Computed values

When a Ba–Ba defect pair (Ba<sub>Hf</sub>–Ba<sub>Hf</sub>) in monoclinic HfO<sub>2</sub> in P2<sub>1</sub>/c (charge -1, spin 1/2, about C1 symmetry, nucleus: O with 1 O at 2.01 Å and 3 Hf at 2.07 to 2.28 Å, 2.01 Å from the atom with the most spin) is calculated with r2SCAN on HSE06 geometries (remark: this charge is never the stable one), the ¹⁷O C<sub>Q</sub> is -6.16 MHz and the integrated spin magnetization in the atom's Voronoi volume is 0.426 electrons.